* Ti5Li7O12 in No. 12: r2SCAN formation energy -2.86 eV atom⁻¹
* YMn4B4 in P2/c: r2SCAN critical shear strain γ_c at peak stress 20 %, peak shear stress of the perfect crystal on (001) along the a axis 12.3 GPa
* BeCdO2(103) in No. 122: r2SCAN specific surface energy 1.23 J m-2
* A-site-ordered perovskite Ru4Cu3SrO12: r2SCAN bulk modulus K 234 GPa
* TiNiSi-type NiMnSi(210): r2SCAN WF 4.86 eV
* A15 PtNb3 in No. 223: PBEsol+DMFT at 600 K with a fixed double counting, paramagnetic band gap of the paramagnetic state from DMFT 0.0 eV, DFT+DMFT mass enhancement factor 1.12, coefficient of the T-linear electronic heat capacity per formula unit in DMFT 15.5 mJ/(mol K²), instantaneous on-site magnetic moment m_inst (DMFT) 1.733 μB, long-time local moment from DMFT 0.15 μB; vs experiment: band gap = 0 eV (A15, a metal, no gap)
* BiGa2Sb(102) in No. 122: r²SCAN+rVV10 specific surface energy 0.60 J m-2
* L21 InAg2Sc: r²SCAN+rVV10 magnetic moment 0.00 μ_B/atom